Calculated properties

Compound & Case & Functional & Remark & Result \\
\hline
amorphous mixed oxide of indium, gallium and zinc in the atomic proportions 1:1:4 & H atom (neighbours Zn at 1.77 Å (which has 4 O), Zn at 2.02 Å (4 O), In at 2.41 Å (5 O); nearest O at 2.36 and 2.50 Å) at interstitial H (charge 0; as H on metal; nearest metals Zn at 1.8 Å, Zn at 2.0 Å, In at 2.4 Å, Zn at 2.6 Å and In at 3.0 Å) & r²SCAN & a learned potential made the glass; the structure isn't a minimum in HSE06; this form is never the stable one in HSE06 & s contribution to the local spin moment in the PAW sphere 0.152 electrons \\
pristine W(110) & reaction MoCl5 → MoCl4* + Cl* at a full inhibitor layer of aniline (bound by aniline → C6H6N* + ½ H2; 2.0 per nm²), less one molecule per cell,, 1.48 nm² cell, gas at 10 Pa & transition-state theory on optB88-vdW//r2SCAN+rVV10 & not checked against measurements; the product can fall back, so it assumes a further step that takes 1 s; with estimated vibrations & log10(r$_{net}$ / s⁻¹) per site at 250 °C, competing reactions neglected 1.2; log10(r$_{net}$ / s⁻¹) per site at 400 °C, competing reactions neglected 1.1; log10(r$_{net}$ / s⁻¹) per site at 550 °C, competing reactions neglected 1.1 \\
wurtzite-structure AlN containing 8.33 at.% beryllium and 8.33 at.% silicon relative to total cations & stress-free, one quasi-random Al40Be4Si4N48 cell & r2SCAN+rVV10 & - & mean in-plane Born effective charge of N (plane normal to c) -2.52 e; mean Z*$_{zz}$ of N (z ∥ c) -2.68 e \\
Si–O scission in SiO$_2$ by NH$_2$OH(aq) (attacking atom: O, cluster model: Si(OH)$_2$F-OSiH$_3$) & 3 further explicit waters, etchant at 1 mol/L, associative path & PBE0-D3(BJ)/SMD//B3LYP-D4 & this method missed its lab check & overall free-energy barrier ΔG‡ (25 °C, largest climb from the reactants or any earlier minimum) 79.9 kJ mol⁻¹; log10 of the Eyring rate constant per bond (s⁻¹) at 25 °C and 1 M etchant -1.2 \\